Computed values

compound & space group & case & method & E$_{strain}$ [meV per atom] & stress along the uniaxial loading direction (positive for tension) [GPa] \\
\hline
SrAuSn$_{2}$ & Cmcm & ε_[100] = +2%, uniaxial & SevenNet-0 (machine-learned potential) & 0.529 & 0.297 \\
TaMo$_{3}$ & Immm & ε_[001] = +1%, uniaxial & PET-OMAD-S (machine-learned potential) & 0.964 & 2.002 \\